DFT results

[DFT (r2SCAN)] Ca2RhAl3 (R-3m): unscreened plasma energy of the conduction electrons = 4.49 eV, lowest volume plasmon energy E_p = 13.66 eV, LSPR quality factor −ε′/ε″ (λ = 633 nm) = 0.43, total solar absorptance of an opaque surface = 36 %, visible transmittance T_vis at a film thickness of 10 nm = 32 %, width of the energy range where the principal components of Re ε differ in sign = 0.00 eV
[DFT (r2SCAN)] VMnAl (I4mm): unscreened plasma energy of the conduction electrons = 3.01 eV, minimum principal-axis bare plasma energy ħω_p,min = 0.70 eV, lowest volume plasmon energy E_p = 17.58 eV, total solar absorptance of an opaque surface = 46 %, visible transmittance T_vis at a film thickness of 10 nm = 19 %, width of the energy range where the principal components of Re ε differ in sign = 0.14 eV
[r²SCAN+rVV10] La4SbP2Se (P2/m): unscreened plasma energy of the conduction electrons = 3.18 eV, minimum principal-axis bare plasma energy ħω_p,min = 3.10 eV, lowest volume plasmon energy E_p = 0.96 eV, above-plasmon transparency window width = 0.15 eV, total solar absorptance of an opaque surface = 67 %, visible transmittance T_vis at a film thickness of 10 nm = 50 %
[r²SCAN+rVV10] La8P3Te4S (R-3m): unscreened plasma energy of the conduction electrons = 2.93 eV, minimum principal-axis bare plasma energy ħω_p,min = 2.21 eV, lowest volume plasmon energy E_p = 1.61 eV, above-plasmon transparency window width = 0.00 eV, total solar absorptance of an opaque surface = 61 %, visible transmittance T_vis at a film thickness of 10 nm = 69 %
[DFT (r2SCAN)] YHfIn6 (P4/mmm): unscreened plasma energy of the conduction electrons = 5.26 eV, lowest volume plasmon energy E_p = 12.38 eV, LSPR quality factor −ε′/ε″ (λ = 633 nm) = 0.33, total solar absorptance of an opaque surface = 31 %, visible transmittance T_vis at a film thickness of 10 nm = 16 %, width of the energy range where the principal components of Re ε differ in sign = 0.00 eV
[DFT (r2SCAN)] BaMg2Au2Ga2 (R-3m): unscreened plasma energy of the conduction electrons = 4.78 eV, minimum principal-axis bare plasma energy ħω_p,min = 2.35 eV, lowest volume plasmon energy E_p = 10.06 eV, LSPR quality factor −ε′/ε″ (λ = 633 nm) = 0.36, total solar absorptance of an opaque surface = 40 %, visible transmittance T_vis at a film thickness of 10 nm = 38 %
[r²SCAN+rVV10] In3Se2S2 (C2/m): unscreened plasma energy of the conduction electrons = 2.38 eV, minimum principal-axis bare plasma energy ħω_p,min = 1.04 eV, lowest volume plasmon energy E_p = 1.19 eV, threshold photon energy ħω_ib for interband absorption = 1.18 eV, above-plasmon transparency window width = 0.00 eV, total solar absorptance of an opaque surface = 72 %
[DFT (r2SCAN)] SrNi4Sb2 (R-3m): unscreened plasma energy of the conduction electrons = 3.60 eV, minimum principal-axis bare plasma energy ħω_p,min = 1.26 eV, lowest volume plasmon energy E_p = 14.07 eV, LSPR quality factor −ε′/ε″ (λ = 633 nm) = 0.28, total solar absorptance of an opaque surface = 46 %, visible transmittance T_vis at a film thickness of 10 nm = 41 %
[DFT (r2SCAN)] Sc6RuBi2 (P-62m): unscreened plasma energy of the conduction electrons = 1.69 eV, minimum principal-axis bare plasma energy ħω_p,min = 1.51 eV, lowest volume plasmon energy E_p = 14.10 eV, total solar absorptance of an opaque surface = 51 %, visible transmittance T_vis at a film thickness of 10 nm = 36 %, width of the energy range where the principal components of Re ε differ in sign = 0.00 eV
[DFT (r2SCAN)] Sc5Ni6Al (Immm): unscreened plasma energy of the conduction electrons = 4.71 eV, minimum principal-axis bare plasma energy ħω_p,min = 4.15 eV, lowest volume plasmon energy E_p = 13.65 eV, LSPR quality factor −ε′/ε″ (λ = 633 nm) = 0.10, total solar absorptance of an opaque surface = 40 %, visible transmittance T_vis at a film thickness of 10 nm = 46 %
[DFT (r2SCAN)] V4Al3 (I4/mmm): unscreened plasma energy of the conduction electrons = 3.94 eV, minimum principal-axis bare plasma energy ħω_p,min = 1.95 eV, lowest volume plasmon energy E_p = 18.14 eV, total solar absorptance of an opaque surface = 44 %, visible transmittance T_vis at a film thickness of 10 nm = 22 %, width of the energy range where the principal components of Re ε differ in sign = 0.00 eV
[DFT (r2SCAN)] Zr3Ru5B2 (P4/mbm): unscreened plasma energy of the conduction electrons = 3.46 eV, minimum principal-axis bare plasma energy ħω_p,min = 3.31 eV, lowest volume plasmon energy E_p = 14.42 eV, total solar absorptance of an opaque surface = 46 %, visible transmittance T_vis at a film thickness of 10 nm = 17 %, width of the energy range where the principal components of Re ε differ in sign = 0.00 eV
[DFT (r2SCAN)] AuSc4N3 (P63/mmc): unscreened plasma energy of the conduction electrons = 3.22 eV, minimum principal-axis bare plasma energy ħω_p,min = 1.70 eV, lowest volume plasmon energy E_p = 12.72 eV, LSPR quality factor −ε′/ε″ (λ = 633 nm) = 0.15, total solar absorptance of an opaque surface = 55 %, visible transmittance T_vis at a film thickness of 10 nm = 63 %
[DFT (r2SCAN)] Zr2TaRh3 (Immm): unscreened plasma energy of the conduction electrons = 3.61 eV, minimum principal-axis bare plasma energy ħω_p,min = 2.23 eV, lowest volume plasmon energy E_p = 13.02 eV, total solar absorptance of an opaque surface = 46 %, visible transmittance T_vis at a film thickness of 10 nm = 20 %, width of the energy range where the principal components of Re ε differ in sign = 0.00 eV
[DFT (r2SCAN)] Co2Ni (Immm): unscreened plasma energy of the conduction electrons = 7.16 eV, minimum principal-axis bare plasma energy ħω_p,min = 6.75 eV, lowest volume plasmon energy E_p = 12.05 eV, LSPR quality factor −ε′/ε″ (λ = 633 nm) = 0.51, total solar absorptance of an opaque surface = 28 %, visible transmittance T_vis at a film thickness of 10 nm = 21 %
[DFT (r2SCAN)] LuCo2Ge2 (I4/mmm): unscreened plasma energy of the conduction electrons = 3.19 eV, lowest volume plasmon energy E_p = 17.55 eV, LSPR quality factor −ε′/ε″ (λ = 633 nm) = 0.03, total solar absorptance of an opaque surface = 46 %, visible transmittance T_vis at a film thickness of 10 nm = 36 %, width of the energy range where the principal components of Re ε differ in sign = 0.00 eV
[DFT (r2SCAN)] Sc2MgZrRh4 (R-3m): unscreened plasma energy of the conduction electrons = 3.92 eV, minimum principal-axis bare plasma energy ħω_p,min = 3.76 eV, lowest volume plasmon energy E_p = 11.98 eV, LSPR quality factor −ε′/ε″ (λ = 633 nm) = 0.35, total solar absorptance of an opaque surface = 43 %, visible transmittance T_vis at a film thickness of 10 nm = 41 %
[DFT (r2SCAN)] PrRuSi2 (P21/m): unscreened plasma energy of the conduction electrons = 3.65 eV, minimum principal-axis bare plasma energy ħω_p,min = 2.93 eV, lowest volume plasmon energy E_p = 16.55 eV, total solar absorptance of an opaque surface = 52 %, visible transmittance T_vis at a film thickness of 10 nm = 29 %, width of the energy range where the principal components of Re ε differ in sign = 0.00 eV
[DFT (r2SCAN)] Sr4Pt2Zn3 (C2/m): unscreened plasma energy of the conduction electrons = 3.08 eV, minimum principal-axis bare plasma energy ħω_p,min = 2.36 eV, lowest volume plasmon energy E_p = 8.30 eV, LSPR quality factor −ε′/ε″ (λ = 633 nm) = 0.61, total solar absorptance of an opaque surface = 41 %, visible transmittance T_vis at a film thickness of 10 nm = 41 %
[DFT (r2SCAN)] ScNiZnAl (F-43m): unscreened plasma energy of the conduction electrons = 4.17 eV, lowest volume plasmon energy E_p = 14.98 eV, LSPR quality factor −ε′/ε″ (λ = 633 nm) = 0.17, total solar absorptance of an opaque surface = 46 %, visible transmittance T_vis at a film thickness of 10 nm = 35 %, average imaginary part of the interband relative permittivity (800–2500 nm) = 31
[DFT (r2SCAN)] MgHf2Rh4Zn (R-3m): unscreened plasma energy of the conduction electrons = 2.93 eV, lowest volume plasmon energy E_p = 13.77 eV, LSPR quality factor −ε′/ε″ (λ = 633 nm) = 0.53, total solar absorptance of an opaque surface = 42 %, visible transmittance T_vis at a film thickness of 10 nm = 44 %, width of the energy range where the principal components of Re ε differ in sign = 0.00 eV
[DFT (r2SCAN)] Sc4AuCBi (Cmcm): unscreened plasma energy of the conduction electrons = 1.60 eV, minimum principal-axis bare plasma energy ħω_p,min = 1.53 eV, lowest volume plasmon energy E_p = 13.89 eV, total solar absorptance of an opaque surface = 54 %, visible transmittance T_vis at a film thickness of 10 nm = 29 %, width of the energy range where the principal components of Re ε differ in sign = 0.00 eV
[DFT (r2SCAN)] CaAu2In4 (Cmmm): unscreened plasma energy of the conduction electrons = 6.06 eV, minimum principal-axis bare plasma energy ħω_p,min = 4.15 eV, lowest volume plasmon energy E_p = 10.95 eV, LSPR quality factor −ε′/ε″ (λ = 633 nm) = 0.99, total solar absorptance of an opaque surface = 22 %, visible transmittance T_vis at a film thickness of 10 nm = 16 %
[DFT (r2SCAN)] Ag2Au8Si (Imm2): unscreened plasma energy of the conduction electrons = 5.03 eV, minimum principal-axis bare plasma energy ħω_p,min = 3.52 eV, LSPR quality factor −ε′/ε″ (λ = 633 nm) = 1.4, total solar absorptance of an opaque surface = 26 %, visible transmittance T_vis at a film thickness of 10 nm = 35 %, width of the energy range where the principal components of Re ε differ in sign = 0.00 eV